First-principles data

| Crystal | Space group | Case | Functional | Remark | Result |
|---|---|---|---|---|---|
| NbWMo2S8 | P1 | - | PBE+D3(BJ) | doubtful: it relaxed to a cell whose proportions differ from the given one's by over 8% | density of states within about 0.4 eV of the Fermi level 0.242 states/eV per atom |
| CoNiSi4 | R-3m | - | LDA | - | density of states within about 0.4 eV of the Fermi level 0.202 states/eV per atom |
| AgCoAl | I4mm | - | r²SCAN | - | density of states within about 0.4 eV of the Fermi level 0.504 states/eV per atom |
| Si3CGe2 | Cm | neutral Si vacancy (next to 1 C), 30-atom cell | GGA-PBEsol | - | density of states within about 0.4 eV of the Fermi level 0.191 states/eV per atom |
| Bi2RuFeO6 | R3 | neutral lithium interstitial defect (Li_i), 30-atom simulation cell | GGA-PBE | not the ground state | density of states within about 0.4 eV of the Fermi level 0.506 states/eV per atom; spin polarisation near the Fermi level -24.86 %; net spin moment of the cell 14.2 μB; largest spin moment on one atom 3.358 μB |
| CaB3C3 | R3m | neutral hydrogen interstitial defect (H_i), 28-atom simulation cell | GGA-PBEsol | - | density of states within about 0.4 eV of the Fermi level 0.257 states/eV per atom |
| Hf3TiN4 | P-1 | V substituting for Hf (site 2 of 2), under +1.5% of biaxial strain in the (010) plane ({110} on the underlying cubic axes), 1 in 12 | revPBE | - | density of states within about 0.4 eV of the Fermi level 0.389 states/eV per atom; spin polarisation near the Fermi level 0.80 %; largest spin moment on one atom 1.618 μB |
| Sr2HfRuO6 | I4/m | sodium-for-strontium substitution (Na_Sr), 1 in every 6 substituted | GGA-PBEsol | - | density of states within about 0.4 eV of the Fermi level 0.270 states/eV per atom; spin polarisation near the Fermi level -47.12 %; net spin moment of the cell 7 μB; largest spin moment on one atom 1.185 μB |
| A15 triniobium aluminide | - | - | WC | - | density of states within about 0.4 eV of the Fermi level 1.308 states/eV per atom |
| Li2Pd4ZnSn | R-3m | In substituting for Zn, 1 in 4 | GGA-PBEsol | - | density of states within about 0.4 eV of the Fermi level 0.383 states/eV per atom |
| TaNbWS6 | Cm | - | LDA | doubtful: the average over energy may be far from the value at the Fermi level itself, and can even change the other way | density of states within about 0.4 eV of the Fermi level 0.392 states/eV per atom |
| Sc3CdC | Pm-3m | - | GGA-PBEsol | doubtful | density of states within about 0.4 eV of the Fermi level 0.902 states/eV per atom |
| In3Cu5O4 | P2 | - | PW91 | doubtful | density of states within about 0.4 eV of the Fermi level 0.184 states/eV per atom |
| TiNiCd | P-62m | neutral vacancy on the nickel sublattice (V_Ni) (next to 3 Cd, 2 Ni and 6 Ti), 27-atom simulation cell | LDA | - | density of states within about 0.4 eV of the Fermi level 0.977 states/eV per atom |
| GeSi2C2Sn | P3m1 | neutral vacancy on the germanium sublattice (V_Ge), 24-atom simulation cell | GGA-PBEsol | - | density of states within about 0.4 eV of the Fermi level 0.169 states/eV per atom |
| TaW3S4Se4 | P3m1 | neutral oxygen interstitial defect (O_i), 36-atom simulation cell | PBE+D3(BJ) | - | density of states within about 0.4 eV of the Fermi level 0.196 states/eV per atom |
| Sn2GeGa5 | P3m1 | arsenic-for-gallium substitution (As_Ga) (next to 7 Ga), x_As = 20% | WC | - | density of states within about 0.4 eV of the Fermi level 0.362 states/eV per atom |
| NbWS2Se2 | P-6m2 | antimony-for-tungsten substitution (Sb_W), x_Sb = 25% | PBE+D3(BJ) | doubtful | density of states within about 0.4 eV of the Fermi level 0.541 states/eV per atom |
| HfTeS2 | P2_1/m | neutral vacancy on the hafnium sublattice (V_Hf), 32-atom simulation cell | r²SCAN+D3(BJ) | doubtful | density of states within about 0.4 eV of the Fermi level 0.228 states/eV per atom |
| TiMoN2 | P3m1 | - | GGA-PBE | - | density of states within about 0.4 eV of the Fermi level 0.492 states/eV per atom; spin polarisation near the Fermi level -4.01 %; largest spin moment on one atom 0.234 μB |
| C15 CaAl2 | Fd-3m | neutral Ca vacancy, 24-atom cell | LDA | - | density of states within about 0.4 eV of the Fermi level 0.532 states/eV per atom |
| Ta3B2 | P4/mbm | neutral carbon interstitial defect (C_i), 30-atom simulation cell | r²SCAN | - | density of states within about 0.4 eV of the Fermi level 0.240 states/eV per atom |
| Ni4AuCuSn2 | R-3m | - | GGA-PBEsol | - | density of states within about 0.4 eV of the Fermi level 0.543 states/eV per atom |
| A15 V3Co | - | gallium-for-cobalt substitution (Ga_Co), x_Ga = 12.5% | LDA | - | density of states within about 0.4 eV of the Fermi level 1.043 states/eV per atom |
| CaHfAg2Sn4 | P4/mmm | neutral Ca-on-Sn antisite, 32-atom cell | GGA-PBEsol | - | density of states within about 0.4 eV of the Fermi level 0.430 states/eV per atom |
| skutterudite-type NiSb3 | - | iron-for-nickel substitution (Fe_Ni), x_Fe = 25% | WC | - | density of states within about 0.4 eV of the Fermi level 0.410 states/eV per atom |
| TiMo | Cmmm | - | GGA-PBEsol | - | density of states within about 0.4 eV of the Fermi level 1.120 states/eV per atom |
| Mg4AlInB12 | Immm | - | GGA-PBEsol | - | density of states within about 0.4 eV of the Fermi level 0.167 states/eV per atom; energy of mixing from Mg2AlB6 and Mg2InB6 in the P6/mmm structure 25.84 meV/atom |
| HfPtSe3Te | Pm | iodine-for-selenium substitution (I_Se) (site 1 of 3), x_I = 16.7% | rev-vdW-DF2 | - | density of states within about 0.4 eV of the Fermi level 0.444 states/eV per atom |
| NbWSe2Te2 | P-6m2 | tantalum-for-tungsten substitution (Ta_W), 1 in every 4 substituted | r²SCAN+rVV10 | doubtful | density of states within about 0.4 eV of the Fermi level 0.497 states/eV per atom |
| ZrWCO | R3m | Nb substituting for Zr, 1 in 7 | GGA-PBE | - | density of states within about 0.4 eV of the Fermi level 0.321 states/eV per atom |
| L12 Ni3Fe | - | neutral hydrogen interstitial defect (H_i), 32-atom simulation cell | GGA-PBEsol | - | density of states within about 0.4 eV of the Fermi level 0.860 states/eV per atom; spin polarisation near the Fermi level -57.98 %; net spin moment of the cell 36.84 μB; largest spin moment on one atom 2.846 μB |